According to r2SCAN+rVV10, CaIrPd [Imma, no. 74] (on the lattice of CaIrNi) has a density of electronic states g(E) within roughly 0.2 eV on either side of the Fermi level of 0.515 states/eV per atom.
According to HSE06+D3, CS2 [Pbcn, no. 60] has a calculated electronic band gap of 4.07 eV.